Simulation summary

formula & system & method & sum of Ba atomic spin populations [electrons] & sum of Hf atomic spin populations [electrons] & sum of Nb atomic spin populations [electrons] & sum of O atomic spin populations [electrons] \\
\hline
m-HfO$_{2}$ & complex formed by a niobium dopant on a hafnium site and a barium dopant on a hafnium site (Nb$_{Hf}$–Ba$_{Hf}$), charge -2, spin 1/2, about C1 symmetry & DD-PBE0 on HSE06 geometries & 0.00 & 0.04 & 0.75 & 0.21 \\